First-principles data

Bi2Sb2S3Te3, freestanding sheet by HSE03 (remark: doubtful) => valence band maximum below the vacuum level 6.3 eV
Ta5Nb (100) surface (P2/m, #10), 11.3 Å film by DFT-PBEsol => surface energy γ 2.9 J m⁻²
IrPd2NiGe2 (P21/m, #11) by vdW-DF-cx => density of states N(E) averaged over approximately E_F ± 0.4 eV 0.398 states/eV per atom
In2GaBAl4N8 (Cm) by DFT-PBE => CBM effective mass 0.25 m₀
SnTaVS6 (P312, #149), freestanding sheet, 1 layer by DFT (LDA) => work function φ 5.8 eV
NiFe (10-10) surface (R-3m, #166), 5.7 Å film by DFT-PBEsol => mean NN distance 2.415 angstrom, film thickness (nucleus to nucleus) 4.834 angstrom, minimum atomic pair distance r_min 2.395 angstrom
W (Pm-3n), (111) surface, 6.9 Å film by DFT-PBEsol => density of states N(E) averaged over approximately E_F ± 0.2 eV 1.010 states/eV per atom
Mg2GeSiN4 (Pc, #7), neutral germanium-on-magnesium antisite (site 2 of 2), 32-atom cell, from the pure elements by MACE-MPA-0 (machine-learned potential) => defect formation energy 3.5 eV
W3VO8 (Cm) by DFT-PBEsol => E_f -2.0 eV/atom
HfSn3S8 (P-3m1, #164) by r2SCAN+D3(BJ) => maximum phonon frequency at Γ (simulation cell) 339.5 1/cm, enthalpy of mixing ΔH_mix from the P-3m1 end members HfS2 and SnS2 47.98 meV/atom
GeSb2Se2Te2 (R3m) by DFT-r2SCAN (remark: doubtful: it includes the strain energy of another functional's geometry) => E_f -0.1 eV/atom
α-sodium metaaluminate (11-20) surface, 4.3 Å film by DFT-r2SCAN => electron affinity χ 2.0 eV